At the DFT (r2SCAN) level, VO (#221) shows a net moment of 0.04 μB/atom.

At the r2SCAN+rVV10 level, TlAl$_3$B$_4$O$_{12}$ (#155) shows a net moment of 0.00 μB/atom.

At the hybrid DFT (HSE06) level, Al$_7$In$_5$S$_{18}$ (#1) shows a net moment of 0.00 μB/atom.

According to hybrid DFT (HSE06), W$_3$TaNaO$_{12}$ (#5) has a net moment of 0.00 μB/atom.

At the DFT (r2SCAN) level, HfSeS (#156) shows a net moment of 0.00 μB/atom.

According to DFT (r2SCAN), tetragonal CaPaSb2 (P4/mmm, no. 123) has a net moment of 0.00 μB/atom.

At the DFT (r2SCAN) level, Zn$_2$Ni (#164) shows a net moment of 0.00 μB/atom.

According to DFT (r2SCAN), Ni$_3$Sr$_2$ (#166) (remark: the magnetic order is undecided) has a net moment of 0.10 μB/atom.

At the DFT (r2SCAN) level, AlZnON (#14) shows a net moment of 0.00 μB/atom.

According to DFT (r2SCAN), Ga$_3$Mn$_2$ (#83) has a net moment of 0.00 μB/atom.

At the DFT (r2SCAN) level, Zr$_4$Sc$_9$RbO$_2$ (#187) (remark: the magnetic order is undecided) shows a net moment of 0.18 μB/atom.

According to r2SCAN+rVV10, MgCs$_2$S$_2$ (#72) has a net moment of 0.00 μB/atom.

At the hybrid DFT (HSE06) level, GaCuO$_2$ (#33) shows a net moment of 0.00 μB/atom.

At the DFT (r2SCAN) level, Ca5V4O15 (P321) shows a net moment of 0.00 μB/atom.

According to DFT (r2SCAN), Cs2Rh4SiAs3 (Amm2) has a net moment of 0.00 μB/atom.

At the DFT (r2SCAN) level, LaGeAsO6 (P312) shows a net moment of 0.00 μB/atom.

At the DFT (r2SCAN) level, AlRu$_2$GeSi (#123) shows a net moment of 0.00 μB/atom.

At the DFT (r2SCAN) level, Sr$_2$ZnGe$_3$P$_6$O$_{24}$ (#1) shows a net moment of 0.00 μB/atom.

At the DFT (r2SCAN) level, Sr3SbBr3 (I4132) shows a net moment of 0.00 μB/atom.

At the DFT (r2SCAN) level, Nb$_3$SrO$_6$ (#193) shows a net moment of 0.00 μB/atom.

According to DFT (r2SCAN), LaHfTaO6 (P212121) has a net moment of 0.00 μB/atom.

At the DFT (r2SCAN) level, InSc$_3$S$_6$ (#146) shows a net moment of 0.00 μB/atom.

At the DFT (r2SCAN) level, InPdSb (#64) shows a net moment of 0.00 μB/atom.

According to DFT (r2SCAN), MoAg$_4$TeO$_8$ (#216) has a net moment of 0.00 μB/atom.